single Ru-for-Si substitution 2.1 Å under the terminating Sc plane of ScSi(010), cell axes ordered c < a < b
functional: rev-vdW-DF2
remark: run without spin, though it may be magnetic
height of Ru above the clean surface's top atoms: -1.97 Å
displacement of Ru from the lattice site: 0.11 Å
distance from Ru to the nearest Si: 2.47 Å
distance from Ru to the nearest Sc: 2.73 Å
Bader charge of Ru: -1.93 e
largest displacement of a host atom: 0.08 Å